{"compound": "Al substituting for W at the coincidence interface of tetragonal WSi2(110) with Ta-terminated WC-type TaN(0001)", "system": "one solute atom per 0.71 nm², matched at 4:9 surface cells, rotated by 0.2°, TaN strained by 3.1% and 2.3%", "method": "DFT (PBEsol)", "remark": "not checked against measurements; an idealized interface, with no sites tried inside the TaN", "ΔE_seg for the lowest-energy segregation site, bulk WSi₂ substitutional reference (negative = attractive) [eV]": -2.05}
{"compound": "Ti substituting for Si at the coincidence interface of tetragonal WSi2(110) with Ti-terminated TiN(111)", "system": "one solute atom per 0.71 nm², matched at 4:9 surface cells, rotated by 0.2°, TiN strained by 1.2% and 0.4%", "method": "RPBE", "remark": "not checked against measurements; an idealized interface, with no sites tried inside the TiN", "ΔE_seg for the lowest-energy segregation site, bulk WSi₂ substitutional reference (negative = attractive) [eV]": -0.67}